DFT results

Formula; Symmetry; Theory; Result
Zr5Si3Sb; P6_3/mcm; r²SCAN; resistivity–mean free path product along the worst axis 43.5 ×10⁻¹⁶ Ω m²
Rb5Np2Cl12; P-1; r²SCAN+U; "Rb 4p orbital occupancy per atom 6.0; mean energy of the filled rubidium 4p states measured from the Fermi level -10.12 eV; Np 6d orbital occupancy per atom 1.9; Np 5f orbital occupancy per atom 3.9; mean energy of the filled neptunium 5f states measured from the Fermi level -1.32 eV; Cl 3p orbital occupancy per atom 5.5"